ωB97M-V//ωB97X-D3(BJ) predicts that the electron-induced ion-pair dissociation of gaseous GaCl2(OH2) into H2O⁺ and GaCl2⁻ (remark: not checked against measurements) has a thermochemical onset at 0 K of 9.96 eV.

a collision-limit estimate on ωB97M-V//PBE0-D3(BJ) gives the gas-phase reaction Ge(thd)2 → Ge(thd) + thd (thd: 2,2,6,6-tetramethyl-3,5-heptanedionato) (remark: not checked against measurements) a log₁₀ of the upper-bound high-pressure-limit rate coefficient in s⁻¹ at 200 °C of -19.3, a log₁₀ of the upper-bound high-pressure-limit rate coefficient in s⁻¹ at 300 °C of -12.1 and a log₁₀ of the upper-bound high-pressure-limit rate coefficient in s⁻¹ at 400 °C of -7.0.

ωB97M-V//PBE0-D3(BJ) gives the gas-phase reaction AlH2(OMe) → AlH + MeOH (remark: not checked against measurements) a reaction enthalpy change, ΔH_rxn (298 K) of 247.7 kJ/mol, a Gibbs energy change on reaction at 298 K and 1 bar of 209 kJ/mol, a Gibbs energy change on reaction at 500 K and 1 bar of 182 kJ/mol and a Gibbs energy change on reaction at 700 K and 1 bar of 156 kJ/mol.

r²SCAN predicts that a Zn atom (bonded to 4 O at 1.90 to 2.30 Å) in low-density a-InGaZnO4 (ρ = 5.24 g/cm³) (defect-free quenched configuration #6) (remark: such values missed their lab check; a learned potential made the glass) has a ⁶⁷Zn C_Q of 36.9 MHz and an asymmetry parameter of the nuclear quadrupole interaction of 0.47.